Calculated properties

At the transition-state theory on r2SCAN+rVV10 level, the etch step (*Si)SiF3 + *Si-F → *Si + *Si + SiF4(g) (SiF4 leaving, with a neighbour's F; once the site has reacted with 2 F2) on Si(100)-(2×1), with one F on each dimer atom (1.18 nm² cell) (remark: this method missed its lab check on barriers) shows a log10 of the rate constant of crossing the barrier in s⁻¹ (25 °C) of -11.7, a log10 of the rate constant of crossing the barrier in s⁻¹ (250 °C) of -0.8 and a log10 of the rate constant of crossing the barrier in s⁻¹ (600 °C) of 4.9.

At the transition-state theory on rev-vdW-DF2//r2SCAN+rVV10 level, the reaction GeH2* → GeH* + H* (decomposition of an adsorbed fragment; the group's H moves to a surface Si atom that is two bonds from its site) bridging the two atoms of one dimer (Si and Si) on Si0.5Ge0.5(001)-(2×1) at the Si in-plane lattice parameter (ε = −2.0%), otherwise clean (slab model with a 2.36 nm² lateral cell) (remark: r2SCAN+rVV10 missed its lab check on barriers; one random arrangement of the alloy) shows a log10 of the rate constant of crossing the barrier in s⁻¹ (400 °C) of 8.7, a log10 of the rate constant of crossing the barrier in s⁻¹ (600 °C) of 9.8, a log10 of the rate constant of crossing the barrier in s⁻¹ (800 °C) of 10.4 and a log10 of the rate constant of crossing the barrier in s⁻¹ (1000 °C) of 10.9.

According to transition-state theory on HSE06-D3(BJ)//r2SCAN+rVV10, the etch step (*O)2Si(CH3)2 + HF(g) + HF(g) → (*O)2SiF(CH3) + CH4(g) + HF(g) (HF replacing CH3, with a second HF as the proton's relay) on amorphous SiO2 with 4.1 Si-CH3 per nm² (at the Si that starts bonded to O at 1.64, O at 1.65, C at 1.84 and C at 1.85 Å, whose 1.85 Å bond breaks, 1.45 nm² cell) (remark: r2SCAN+rVV10 missed its lab check on barriers; may include the release of crowding strain; one patch of a glass that a learned potential made; one site of one small amorphous model) has a log10 of the rate constant of crossing the barrier in s⁻¹ (from the adsorbed state, 25 °C) of -23.3, a log10 of the rate constant of crossing the barrier in s⁻¹ (from the adsorbed state, 250 °C) of -8.3 and a log10 of the rate constant of crossing the barrier in s⁻¹ (from the adsorbed state, 600 °C) of -0.4.

At the transition-state theory on r2SCAN+rVV10 level, the reaction N-H* + Si(nPr)Cl3 → N-Si(nPr)Cl2* + HCl (first ligand exchange) on β-phase Si3N4(0001) with surface group densities of 6.0 nm⁻² (NH2) and 6.0 nm⁻² (NH) (slab model with a 1.50 nm² lateral cell) (remark: this method missed its lab check on barriers) shows a log10 of the rate constant of crossing the barrier in s⁻¹ (from the adsorbed state, 300 °C) of 7.1 and a log10 of the rate constant of crossing the barrier in s⁻¹ (from the adsorbed state, 400 °C) of 7.8.

According to transition-state theory on HSE06-D3(BJ)//r2SCAN+rVV10, the reaction Si2H6(g) → SiH3* + SiH3* (dissociative adsorption) at the two atoms of one dimer (bare Si and bare Si) on otherwise H-covered Si(001)-2×1, with one C atom in the nearest like top site that isn't bonded to the site (2.36 nm² cell) (remark: r2SCAN+rVV10 missed its lab check on barriers) has a log10 of the rate constant of crossing the barrier in s⁻¹ (from the adsorbed state, 800 °C) of 10.6 and a log10 of the rate constant of crossing the barrier in s⁻¹ (from the adsorbed state, 1000 °C) of 10.8.

At the transition-state theory on rev-vdW-DF2//r2SCAN+rVV10 level, the reaction SiH2Cl* → SiH2* + Cl* (further dissociation; following SiH2Cl2 → SiH2Cl* + Cl*; the grafted Si is bonded to three Cu of the surface) on bare Cu(111) (0.88 nm² cell) (remark: not checked against measurements) shows a log10 of the rate constant of crossing the barrier in s⁻¹ (100 °C) of 7.9, a log10 of the rate constant of crossing the barrier in s⁻¹ (200 °C) of 8.9, a log10 of the rate constant of crossing the barrier in s⁻¹ (300 °C) of 9.5 and a log10 of the rate constant of crossing the barrier in s⁻¹ (400 °C) of 9.9.

At the transition-state theory on HSE06-D3(BJ)//r2SCAN+rVV10 level, the reaction PH2* → PH* + H* (decomposition of an adsorbed fragment; the group's H moves to a surface Ge atom that is two bonds from its site, and its P atom bonds to a surface Ge atom that is two bonds from its site) at the two atoms of one dimer (Ge-PH2 and Ge-H) on otherwise clean Ge(001)-2x1 strained in plane by −1.5% (slab model with a 2.48 nm² lateral cell) (remark: r2SCAN+rVV10 missed its lab check on barriers; a state with two lone dangling bonds may have a lower, spin-polarized form; its electronic state is in doubt; the path was followed in a higher electronic state) shows a log10 of the rate constant of crossing the barrier in s⁻¹ (300 °C) of -1.2, a log10 of the rate constant of crossing the barrier in s⁻¹ (400 °C) of 0.9 and a log10 of the rate constant of crossing the barrier in s⁻¹ (500 °C) of 2.5.